* Al3Sc (Pm-3m), free-standing 1.88 nm thick (110) film, 13 atomic layers, both faces Al-terminated, 300 K, current along [001]: RPBE on rescaled r2SCAN geometries (remark: not checked against measurements) Sharvin conductance per unit width 12.5 G₀/nm, area-specific ballistic conductance G_bal/A 0.509 ×10¹⁵ S/m², ratio of ballistic conductance per cross-sectional area to that of the bulk 0.887, electrical conductivity normalized to the bulk value for the same constant relaxation time 0.593
* a-SiO2 slab with 4.1 surface OH per nm², tricarbonyl(1,3-cyclohexadiene)ruthenium adsorbed on a full inhibitor layer of trimethoxy(propyl)silane (bound by Si(nPr)(OMe)3 + H* → SiC5H13O2* + CH4O; 2.8 per nm²), less one molecule per cell,, 1.45 nm² periodic slab model: transition-state theory on ωB97M-V//r2SCAN+rVV10 (remark: not checked against measurements; one patch of a glass that a learned potential made; the slab has a lower form; with estimated vibrations) activation energy of non-dissociative desorption at 250 °C (Arrhenius) 0.65 eV, base-10 logarithm of the rate constant for desorption of the intact molecule in s⁻¹ at 150 °C 10.2, base-10 logarithm of the rate constant for desorption of the intact molecule in s⁻¹ at 250 °C 11.8, base-10 logarithm of the rate constant for desorption of the intact molecule in s⁻¹ at 350 °C 12.8
* non-crystalline In–Ga–Zn oxide with [In]:[Ga]:[Zn] = 1:1:2, O atom (bonded to 2 Ga and 1 Zn; 3.13 Å from the defect) at interstitial H (charge +1; as a hydroxyl; nearest metals Ga at 2.4 Å, Zn at 2.6 Å, Zn at 2.8 Å, Ga at 2.8 Å and In at 3.0 Å): r2SCAN (remark: such values missed their lab check; a learned potential made the glass) C_Q (e²qQ/h) of ¹⁷O -4.18 MHz, EFG asymmetry parameter η 0.44
* Rh self-diffusion along the coincidence interface of Rh(111) with O-terminated α-quartz SiO2(0001), commensurate 13:4 interface supercell, rotated 13.9°, SiO2 strained -1.5%/-1.5%: PBEsol (remark: the same calculation in r2SCAN missed its lab check; an idealized interface) Rh vacancy formation energy 0.45 eV
* gaseous VCp, name: (cyclopentadienyl)vanadium: ωB97X-D3(BJ) zero-point vibrational energy (ZPVE) 2.297 eV
* gas-phase ion-pair dissociation e⁻ + S(O)H → SH⁺ + O⁻ + e⁻: B2GP-PLYP-D3(BJ)//ωB97X-D3(BJ) (remark: not checked against measurements) thermochemical threshold at 0 K 13.00 eV
* non-crystalline In–Ga–Zn oxide with [In]:[Ga]:[Zn] = 2:1:1, In atom (neighbours O at 2.08, 2.15, 2.20, 2.24 and 2.26 Å; H at 1.84 Å; nearest metal Zn at 2.94 Å; 1.84 Å from the defect) at interstitial H (charge -1; as H on metal; nearest metals In at 1.8 Å, Zn at 1.9 Å, Zn at 1.9 Å, Zn at 2.3 Å and Ga at 3.2 Å): HSE06 on r2SCAN geometries (remark: such values missed their lab check, which had only other elements; a learned potential made the glass; usually not the lowest form at this charge) ¹¹⁵In NMR quadrupolar coupling parameter C_Q 225 MHz, EFG asymmetry parameter η 0.28
* CrOF2 → CrF2 + O (gas phase): ωB97M-V//ωB97X-D3(BJ) (remark: not checked against measurements; unsure, as CCSD(T) disagrees) energy required to break the bond at T = 0 K 4.58 eV
* Sc at the Σ11 (113)[1-10] symmetric tilt grain boundary in fcc Cu, Cu-site substitution, solute areal density 1.18 nm⁻²: LAK + Landauer transport (remark: the same calculation in r2SCAN missed its lab check on pure metals' clean boundaries; may not be converged) increase in resistance-area product over the clean boundary 0.0974 fΩ m², AR 0.164 fΩ m², electron reflection coefficient R (mean) 15.7 %, Landauer conductance per unit cross-sectional area 0.9547 ×10¹⁵ S/m²
* Si2CN4 (silicon carbodiimide nitride) (#41), Ge_C center: r2SCAN minimum Ge–N interatomic distance in charge state -2 1.80 Å, off-center distance of the Ge dopant, charge state -2 1.31 Å
* gaseous GaMe(hfac), name: (hexafluoroacetylacetonato)(methyl)gallium: ωB97M-V without VV10//ωB97X-D3(BJ) (remark: not checked against measurements) mean static electronic polarisability 16.5 Å^3
* NH2 adsorbed on a (0001) ruthenium surface already carrying 1.9 ethylcyclopentadienyl ligands per square nanometer, periodic surface cell of 1.59 square nanometres: rev-vdW-DF2 (remark: this method missed its lab check on clean surfaces) formation energy relative to NH3(g) and H2(g) -0.52 eV